Calculated properties

A surface Cu atom (bonded to 7 Cu, and to N of the adsorbate; 0.1 Å above the adsorbate-free surface's top heavy atom; one of 2 alike) beside the adsorbed product of the step NH3 → NH2* + H* (NH3 dissociates at a bond to H) on bare Cu(110) surface (adsorbed at an areal density of 0.93/nm²) was studied in r2SCAN ΔSCF on r2SCAN+rVV10 geometries (remark: the product may have lower forms), where its Cu 2p3/2 binding energy (referenced to the Fermi level, calibrated to one measured line) equals 932.30 eV, its binding energy offset of the copper 2p3/2 photoemission peak from the substrate's own peak equals -0.50 eV, its Cu 2p3/2 BE shift from the substrate line (initial-state part only) equals -0.43 eV and its relaxation contribution to the Cu 2p3/2 chemical shift with respect to the substrate peak equals -0.07 eV.